Simulation summary

Within DFT-r2SCAN, Nd2Fe2O3Se2 (space group I4/mmm) (remark: doubtful: the cell isn't fully relaxed) is found to have an electronic DOS in a window of about ±0.2 eV centered on the Fermi energy of 0.235 states/eV per atom, a spin polarization P close to the Fermi level of -99.37 % and a max. atomic spin moment m_s of 3.279 μ_B.
Within DFT-HSE06, the (110) surface plane of Y3Co2Ni (space group P4/mmm, No. 123) (d_slab = 7.0 Å) is found to have a net magnetization of 0.2 μ_B/atom.
Within HSEsol, CaYPt4Sn2 (space group P-6m2) is found to have an electronic DOS in a window of about ±0.4 eV centered on the Fermi energy of 0.406 states/eV per atom.
MoVPt2Se8 (space group P2, No. 3) was studied in rev-vdW-DF2, where its volume equals 21 Å³/atom.
Within DFT-PBEsol, the (010) surface of V3Mo (space group Immm) (12.8 Å film) is found to have a γ_surf of 2.8 J m⁻².
A free-standing 2D crystal of LiAlP2S6 (space group C2/c, No. 15) (N = 2 layers) was studied in DFT (LDA), where its CBM depth below vacuum equals 3.9 eV.
Within DFT-PBEsol, In-site Ge (Ge_In) in inverse perovskite Ti3InN (25% Ge substitution) is found to have a cell length a of 4.128 Å and a relative variation of the volume per atom of -1.525 %.
Within DFT (LDA), FeZn2Al6 (space group P31m, No. 157) is found to have an electronic DOS in a window of about ±0.4 eV centered on the Fermi energy of 0.426 states/eV per atom.